Calculated properties

DFT-r2SCAN run on ordered Mg0.2Cd0.4Hg0.4S (Imm2, orthorhombic), (100) facet, 6.2 Å thick film finished: calculated smallest direct gap = 1.395 eV
r2SCAN+SOC run on ordered Ge2.5Si2.5C (P1, triclinic), neutral C vacancy (next to 1 Ge and 3 Si), 24-atom supercell finished: density of states within about 0.4 eV of the Fermi level = 0.174 states/eV per atom
MACE-MPA-0 (machine-learned potential) run on Co6Si6Ti (P6/mmm, hexagonal) (remark: without LO-TO splitting) finished: top optical phonon = 453 cm-1
DFT-PBEsol run on BiK3O4 (P-1, triclinic), neutral interstitial O, 32-atom supercell (remark: doubtful) finished: calculated widest gap near the Fermi level = 1.193 eV
DD-RSH-CAM run on Br2H4MnO2 (C2/m, monoclinic) (remark: not the ground state) finished: calculated widest gap near the Fermi level = 6.360 eV, calculated gap between filled and empty levels = 6.360 eV, largest spin moment on one atom = 4.469 μB
DFT-HSE06 run on PdZn5 (Amm2, orthorhombic), (010) facet, 8.4 Å thick film finished: density of states within about 0.2 eV of the Fermi level = 0.261 states/eV per atom
DFT-PBEsol run on RbEuS2 (R-3m), (11-20) surface, 6.2 Å film finished: work function = 3.93 eV
LDA+U run on AlGe2O6Ta, Bi-on-Ge substitution in a sheet, substitution level 1/6 finished: net spin moment of the cell = 1 μB, largest spin moment on one atom = 0.253 μB
DFT (LDA) run on BaFeNbO6Pb (F-43m, cubic) (remark: doubtful: it includes the strain energy of another functional's geometry) finished: energy of formation = -2.53 eV/atom
BEEF-vdW run on F6Na2Ru (P-31m, trigonal), Rb-on-Na substitution, substitution level 1/6 (remark: doubtful: it includes the strain energy of another functional's geometry) finished: substitution energy = 0.40 eV
MACE-MPA-0 (machine-learned potential) run on thiospinel FeLu2S4, Br-on-S substitution, substitution level 1/16 finished: substitution energy = 0.21 eV
DFT (LDA) run on HITeZr (R3m, rhombohedral) finished: elastic constant C33 = 41.76 GPa, elastic constant C44 = 11.27 GPa, Poisson's ratio (Hill average) = 0.235
DFT-HSE06 run on MoNbP3Ta (Amm2, orthorhombic), neutral Mo on the Ta site, 30-atom supercell finished: density of states within about 0.4 eV of the Fermi level = 0.268 states/eV per atom
DFT-r2SCAN run on AgSe2Y (P2/m, monoclinic) finished: volume = 26.3 Å³/atom
DFT-PBEsol run on Ag3PdSb4Sr2 (P-4m2, tetragonal), Ni-on-Ag substitution (5-fold site), doped with 6.67% nickel finished: density of states within about 0.4 eV of the Fermi level = 0.389 states/eV per atom
DFT-PBEsol run on CCl7NSc5 (P1, triclinic), closely spaced dopants finished: density of states within about 0.4 eV of the Fermi level = 0.245 states/eV per atom
DFT-r2SCAN run on CrMo2O6V (R3, rhombohedral), Mn-on-Cr substitution, substitution level 1/4 (remark: doubtful) finished: net spin moment of the cell = 3 μB, largest spin moment on one atom = 2.163 μB
r2SCAN+rVV10+SOC run on indium(II) sulfide (InS) (Pnnm, orthorhombic), Rh-on-S substitution, substitution level 1/16 finished: substitution energy = 2.92 eV
DFT-PBEsol run on CaGeLi2 (Fm-3m, cubic), Cd-on-Li substitution, substitution level 1/32 finished: density of states within about 0.4 eV of the Fermi level = 0.150 states/eV per atom
DFT (LDA) run on Ag3Al2Ga (Pmmn, orthorhombic), (010) facet, 8.7 Å thick film finished: work function = 4.46 eV
DFT-HSE06 run on ordered Zr1.75Ti0.25Co (C2/m, monoclinic), closely spaced dopants finished: density of states within about 0.4 eV of the Fermi level = 0.784 states/eV per atom
DFT (LDA) run on Pt3Si3Ti2Zr (P3m1, trigonal), Al-on-Si substitution (site 1 of 3), substitution level 1/12 (remark: doubtful: it includes the strain energy of another functional's geometry) finished: substitution energy = 0.77 eV
HISS run on Cd2CuGaS4 (Cm, monoclinic), neutral Cd on the Ga site, 32-atom supercell (remark: doubtful) finished: net spin moment of the cell = 1 μB
DFT-r2SCAN run on Mg4In3 (P63/m), Si substituting for In, 5.56% Si finished: lattice constant a = 8.488 Å, lattice constant c = 5.197 Å, mean distance from the doped site to its 12 nearest neighbours = 3.125 Å, change in volume per atom = -0.358 %